DFT results

RPBE ΔSCF on r²SCAN+rVV10 geometries run on adsorbate-free Mo(110), surface Mo atom (bonded to 10 Mo, and to 2 C of the adsorbate; 0.1 Å above the adsorbate-free surface's top heavy atom) beside reacted PhSH (split into C6H5S (on Mo) and H (on Mo)), at a coverage of 0.89/nm² (remark: its lab check passed, but had no case like this; other products may be lower) finished: binding energy E_b of the molybdenum 3d5/2 level with respect to the Fermi energy after calibration to one experimental line = 227.80 eV, molybdenum 3d5/2 core-electron binding energy shift (ΔCEBE) from the same level in the substrate = -0.10 eV